First-principles data

Ir5Rh4 (space group Immm), (001) surface, 11.4 Å film by r2SCAN+SOC -> electron work function 5.48 eV
LaZnPS (space group R-3m), (11-20) surface, 6.5 Å film by HSE06 -> calculated minimum vertical band gap 1.986 eV
Pb₄SSeTe₂ (space group C2/m, #12) by r2SCAN -> formation energy -0.58 eV per atom
TaAu₅ (space group C2/m, #12), (100) slab, 17.9 Å thin film by PBEsol -> surface energy per unit area 1.14 J/m²
Li₃Ba₂NbN₄ (space group C2/c, #15), (001) slab, 9.6 Å thin film by r2SCAN -> electron affinity 1.08 eV
IrCuAl2 (space group Cmme) by MS-B86bl -> N(E) within ~0.4 eV of E_F 0.086 states/eV per atom
Ca₄Ta₄SO₁₃ (space group Pmm2, #25), middle pair by sX-LDA -> calculated largest spacing between adjacent energy levels near the Fermi level 1.789 eV, calculated gap between the highest occupied and lowest unoccupied levels 1.789 eV
Ca3MnGa3Ge2 (space group P-62m), (10-10) surface, 12.0 Å film by HISS -> N(E) within ~0.2 eV of E_F 0.266 states/eV per atom, spin polarisation of the electronic states near the Fermi level -20.50 %, largest single-site spin moment (m_max) 4.461 Bohr magnetons
Ti₂TaRu₃ (space group Cmmm, #65) by PET-OMat-S (machine-learned potential) -> Hill-averaged shear modulus G_H 92.75 GPa, E_VRH 243.8 GPa, Poisson's ratio (Voigt–Reuss–Hill average) 0.314, longitudinal wave velocity of the polycrystalline aggregate 5.672 km/s, transverse acoustic velocity v_T in polycrystalline form 2.953 km/s, θ_D from the mean sound velocity 398.1 K
Bi₂O₂Te (bismuth oxytelluride) (space group I4/mmm, #139), Se_Te center, 1 out of 5 by SCAN+rVV10 (remark: doubtful: it includes the strain energy of another functional's geometry) -> ΔE_sub -0.40 eV
Au₄Cu₄Ge (space group I4/mmm, #139) by PET-MAD-S 1.6 (machine-learned potential) -> Hill-averaged shear modulus G_H 20.10 GPa, E_VRH 57.22 GPa, c11 143.1 GPa, c12 107.9 GPa, c13 121.0 GPa, c33 138.6 GPa
SbGaO₃ (space group Cm, #8) by PBEsol -> average electron effective mass 0.45 m₀
RuCo (space group P3m1, #156) by r2SCAN -> N(E) within ~0.4 eV of E_F 0.986 states/eV per atom, spin polarisation of the electronic states near the Fermi level -18.73 %, largest single-site spin moment (m_max) 1.920 Bohr magnetons
Ta₂WGe₆ (space group C222, #21), Ga_Ge center (next to 5 Ge, 2 Ta and 3 W), 1 out of 24 by LDA -> N(E) within ~0.4 eV of E_F 0.328 states/eV per atom
SnGe₂SiSe₈ (space group P4̄, #81), Snᵢ⁰ center, 48-atom simulation cell by r2SCAN+D3(BJ)-ATM -> calculated largest spacing between adjacent energy levels near the Fermi level 1.366 eV, calculated gap between the highest occupied and lowest unoccupied levels 1.366 eV
InGa₆P₃Sb₄ (space group Cm, #8), Ga_P⁰ center (site 1 of 3), 42-atom host supercell, chemical potentials taken from the elemental phases by PBEsol -> formation enthalpy 1.12 eV
Hf₂BC₃ (space group Imm2, #44) by r2SCAN -> mean C–neighbor distance (3 nearest neighbors) 1.796 Å
Cs₂PtF₄Br₂ (space group I4/mmm, #139) by PET-MAD-S 1.6+D3(BJ) (machine-learned potential) -> formation energy -2.07 eV per atom
KAg₂VO₄ (space group I4̄2m, #121), (100) slab, 8.7 Å thin film by r2SCAN -> VBM depth below vacuum 5.43 eV
BaCoTe2O8 (space group C2/m) by mTASK -> magnetic moment per atom 0.25 Bohr magnetons per atom
Ge₃Si₂ (space group I4₁/amd, #141), (001) slab, 7.0 Å thick hydrogen-passivated film by r2SCAN -> VBM depth below vacuum 5.19 eV
CrNiN2 (space group I-42d), (110) surface, 6.1 Å film by PBEsol -> N(E) within ~0.2 eV of E_F 0.600 states/eV per atom, spin polarisation of the electronic states near the Fermi level 4.86 %, largest single-site spin moment (m_max) 0.278 Bohr magnetons
Yb₄As₃ (space group I4̄3d, #220) by MS2 -> N(E) within ~0.4 eV of E_F 0.618 states/eV per atom
Y₃IrPd₂Al₃ (space group P6̄2m, #189), (101̄0) slab, 12.1 Å thin film by r2SCAN+SOC (remark: doubtful: it includes the strain energy of another functional's geometry) -> surface energy per unit area 1.38 J/m²